First-principles data

NbV5CoRh (space group Pmm2) by r2SCAN => average DOS within approximately ±0.4 eV of the Fermi level 0.953 states/eV per atom, Voigt–Reuss–Hill shear modulus 106.6 GPa, polycrystalline Young's modulus (Hill) 275.9 GPa, mixing enthalpy with respect to Pm-3 Nb6CoRh and Pm-3 V6CoRh 36.48 meV/atom, Voigt-Reuss-Hill Poisson ratio ν_VRH 0.293, polycrystalline longitudinal sound velocity 6.830 km s⁻¹
ZrMnZnCu3 (space group R3m) by HSEsol => average DOS within approximately ±0.4 eV of the Fermi level 0.304 states/eV per atom, degree of spin polarisation around EF -57.30 %, largest local spin magnetic moment μ_spin 4.378 μ_B
Sr5Ga2Sn (space group Fmmm), neutral point defect V_{Sn}, supercell of 32 atoms by PBEsol => average DOS within approximately ±0.4 eV of the Fermi level 0.903 states/eV per atom
Ti7NbN8 (space group R-3m), point defect H_{N} (site 2 of 4), 12.5% H doping by HSE06 => average DOS within approximately ±0.4 eV of the Fermi level 0.305 states/eV per atom
Ag6Al (space group C2/m), point defect Pt_{Ag} (next to 11 Ag and 1 Al), 1-in-24 replacement by r2SCAN => average DOS within approximately ±0.4 eV of the Fermi level 0.272 states/eV per atom
rutile-type IrO2 by r2SCAN => average DOS within approximately ±0.4 eV of the Fermi level 0.466 states/eV per atom
HfTiO (space group P2/m) by vdW-DF-cx => average DOS within approximately ±0.4 eV of the Fermi level 0.360 states/eV per atom
NaBa3Ta2O9 (space group P-3m1), neutral point defect V_{Ba} (site 2 of 2), supercell of 45 atoms by HISS => average DOS within approximately ±0.4 eV of the Fermi level 0.516 states/eV per atom
Ag2La4HgSn (space group Pmmm), point defect Cd_{Ag} (site 2 of 2), 25% Cd doping by AM05 (remark: doubtful: it relaxed to a cell whose proportions differ from the given one's by over 8%) => average DOS within approximately ±0.4 eV of the Fermi level 0.961 states/eV per atom
Ag4MnCoAl2S8 (space group C2) by r2SCAN => average DOS within approximately ±0.4 eV of the Fermi level 0.430 states/eV per atom, degree of spin polarisation around EF 44.91 %, largest local spin magnetic moment μ_spin 4.026 μ_B, mixing enthalpy with respect to I-4 Ag2MnAlS4 and I-4 Ag2CoAlS4 1.629 meV/atom
Y2Ni4SnGe3 (space group P-4m2) by vdW-DF-C09 => average DOS within approximately ±0.4 eV of the Fermi level 0.581 states/eV per atom
Hf4BN3 (space group Pm-3m), neutral N vacancy, 32-atom cell by SG4 => average DOS within approximately ±0.4 eV of the Fermi level 0.269 states/eV per atom